compound & symmetry & case & functional & result \\
\hline
Pb2SnF6 & Cm & - & r2SCAN & crystal density 6.93 g/cc; E_coh 4.04 eV/atom \\
Ga1 Se4 Ta4 Te4 & F-43m & - & PBE & crystal density 8.45 g/cc; energy relative to competing phases 171 meV atom⁻¹; E_coh 4.67 eV/atom; density of states at the Fermi energy 0.54 per eV per atom \\
F5 V2 & C2/c & - & r2SCAN+rVV10 & crystal density 3.84 g/cc; energy relative to competing phases 42 meV atom⁻¹; E_coh 5.20 eV/atom \\
Cl1 I1 Rb1 & R-3 & - & PBE & crystal density 2.18 g/cc; energy relative to competing phases 35 meV atom⁻¹; E_coh 2.46 eV/atom \\
BaCoAs & P63/mmc & - & PBE & crystal density 6.19 g/cc; energy relative to competing phases 231 meV atom⁻¹; E_coh 3.80 eV/atom; density of states at the Fermi energy 0.95 per eV per atom \\
La1 O1 Sb1 Ti1 & P4/nmm & without spin polarization & r2SCAN+rVV10 & crystal density 6.29 g/cc; E_coh 5.74 eV/atom; density of states at the Fermi energy 0.71 per eV per atom \\
Zn2Si2BN5 & P21 & - & r2SCAN & crystal density 4.80 g/cc; energy relative to competing phases 144 meV atom⁻¹; E_coh 5.15 eV/atom \\
B1 Y1 & R-3m & - & r2SCAN+rVV10 & crystal density 4.85 g/cc; energy relative to competing phases 60 meV atom⁻¹; E_coh 5.75 eV/atom \\
Br1 Cl1 Mn1 & Pnma & - & r2SCAN+U & crystal density 3.76 g/cc; energy relative to competing phases 15 meV atom⁻¹ \\
Cd2Si7P7Te2 & P-3 & - & r2SCAN+rVV10 & crystal density 3.43 g/cc; energy relative to competing phases 29 meV atom⁻¹; E_coh 3.90 eV/atom \\
O4 V1 W1 & C2/m & - & r2SCAN & crystal density 7.82 g/cc; energy relative to competing phases -13 meV atom⁻¹; E_coh 6.44 eV/atom; density of states at the Fermi energy 0.19 per eV per atom \\
Ge1 Li1 P1 & P6_3mc & - & rev-vdW-DF2 & crystal density 3.23 g/cc \\
YNi7Al4 & P4/mmm & - & r2SCAN & crystal density 6.68 g/cc; energy relative to competing phases 73 meV atom⁻¹; E_coh 4.77 eV/atom; density of states at the Fermi energy 0.55 per eV per atom \\
Cr1 Fe1 O4 & I-4 & - & r2SCAN+U & crystal density 2.56 g/cc; energy relative to competing phases 154 meV atom⁻¹ \\
I6 Li2 Pd1 & P-31m & - & r2SCAN+rVV10 & crystal density 5.33 g/cc; E_coh 2.39 eV/atom \\
Ba2 Cu1 O8 P2 & C2/m & - & r2SCAN & crystal density 4.21 g/cc; energy relative to competing phases -12 meV atom⁻¹; E_coh 5.56 eV/atom \\